Na4TcO5 in I4, neutral Na vacancy, 30-atom cell by vdW-DF3-opt1 → density of states N(E) averaged over approximately E_F ± 0.4 eV 0.437 states/eV per atom
Sr4RhAg2, (110)-cut slab, about 13 Å thick (on the ordered crystal's own axes) by hybrid DFT (HSE06) → electron work function 2.60 eV
NiSe2 in P-3m1, sheet, 1 layer by rVV10 → VBM depth below vacuum 5.13 eV
SnO in Pca2_1, nanosheet, 1 layer by rVV10 → m_e* 0.71 m_0
(1 0 0) Rb5Au3O2 surface in Pbam, 11.0 Å film by DFT (PBEsol) → specific surface energy 0.26 J m⁻²
La4YLuO9 in Cm by hybrid DFT (HSE06) → length of lattice vector a 13.61 Å, cell length b 3.881 Å, c lattice constant 8.999 Å
Nb4FeP in P4/mcc, neutral P antisite on the Fe site, 24-atom cell, from the pure elements by AM05 (remark: doubtful: it includes the strain energy of another functional's geometry) → E_f -2.93 eV
(0 1 0) Hg2Zn3Te5 surface in Cm, 6.6 Å film by hybrid DFT (HSE06) → theoretical bandgap 2.01 eV
MnCoPd6 in P4/mmm, neutral missing Pd atom (next to 4 Co and 8 Pd), 32-atom cell, from the pure elements by DFT (r2SCAN) → E_f 1.51 eV
BaNi2V2O8 in R-3, F substituting for O (site 2 of 2), 1 in 32 by DFT (r2SCAN) (remark: doubtful) → theoretical largest spacing between adjacent energy levels near the Fermi level 1.606 eV
Mg3Cd2Zn3Se8 in Pm, Hg substituting for Zn (site 2 of 3), 1 in 6 by N12 (remark: doubtful: it includes the strain energy of another functional's geometry) → substitutional energy 0.86 eV
Ru3Ge7 in Im-3m, neutral missing Ge atom (7-fold site), 40-atom cell by DFT (r2SCAN) → density of states N(E) averaged over approximately E_F ± 0.4 eV 0.376 states/eV per atom
Mn2Fe3Ni5 in P2/m by SOGGA11 (remark: doubtful: the cells may be in different spin or electronic states, so their differences needn't come from the stated change) → density of states N(E) averaged over approximately E_F ± 0.4 eV 1.262 states/eV per atom
(1 1 0) NiTeO4 surface in Imma, 6.4 Å film by DFT (r2SCAN) (remark: not the ground state) → electron affinity χ 5.64 eV
Ni10PbSiAs2 in I4/mmm by DFT (r2SCAN) → mass density 9.271 g/cc, average distance from each atom to its closest neighbor 2.393 Å, length of lattice vector a 5.332 Å, c lattice constant 12.25 Å, mean interatomic distance between lead and its 12 nearest neighbouring atoms 2.638 Å, mean interatomic distance between silicon and its 12 nearest neighbouring atoms 2.513 Å
Ba2SrPd4Sn3 in P-4m2, neutral missing Ba atom, 30-atom cell by HISS → density of states N(E) averaged over approximately E_F ± 0.4 eV 0.430 states/eV per atom